First-principles data

polar o-phase (Pca21) Hf0.5Zr0.5O2 (001) film with 5 layers of metal ions and vacuum on both sides, alternately stacked Hf and Zr planes, polar direction parallel to c, bare faces designated by the polarization of the bulk-truncated slab; r2SCAN on r2SCAN+rVV10 geometries (remark: not checked against measurements; the film left that phase as it relaxed, and what it became depends on the search); surface excess energy per unit area relative to the parent crystal, averaged over both sides: 1.598 J/m2; relative energy with the bulk monoclinic (P21/c) phase set to zero: 582.8 meV per cation; vacuum level on the side the polarization points toward minus that on the opposite side: 0.05 eV
unsupported 8-cation-layer HfO2 (100) slab cleaved from the tetragonal P42/nmc phase, clean surfaces, biaxial strain ε = +3%, indices of the 3.6 × 3.6 × 5.2 Å bulk cell; LDA on r2SCAN+rVV10 geometries (remark: not checked against measurements; the film left that phase as it relaxed, and what it became depends on the search); slab excess energy over the equally strained bulk, divided by the combined area of both faces: 1.467 J/m2; formation energy from unstrained monoclinic (P21/c) bulk: 649.9 meV per cation; magnitude of the vacuum-level step across the film: 0.00 eV
a free-standing (001) film of 6 cation layers cut from tetragonal (P42/nmc) ZrO2, indexed on a 3.6 × 3.6 × 5.2 Å cell, with 1 HF taken up on each face per 26 Å² cell; r2SCAN+rVV10 (remark: not checked against measurements; the film left that phase as it relaxed, and what it became depends on the search); slab energy in excess of the bulk crystal and free HF at 0 K, divided by the total area of both surfaces: 0.125 J/m2; ΔE vs. bulk m-phase (P21/c) and free HF at 0 K: 94.5 meV per cation; energy of adsorption on the initially bare film, per HF (negative when energetically favoured): -2.458 eV